First-principles data

- HfS6TiZr in Cm, -1.2% uniaxial strain parallel to [010]: r2SCAN+D3(BJ) lowest zone-center optical phonon frequency (negative if imaginary) 45.49 cm^-1
- Ga2GeO4 in Ama2, +2% (010) biaxial strain, out-of-plane dimension fixed: PBEsol lowest zone-center optical phonon frequency (negative if imaginary) 41.39 cm^-1, average ε∞ 3.853, directionally averaged long-wavelength refractive index 1.963
- BaNiCuSi in P63mc: PET-OMat-S (machine-learned potential) lowest zone-center optical phonon frequency (negative if imaginary) 35.50 cm^-1
- Hf2S in P63/mmc, uniaxially strained by +2.4% along [11-20], zero transverse strain: r²SCAN lowest zone-center optical phonon frequency (negative if imaginary) 76.66 cm^-1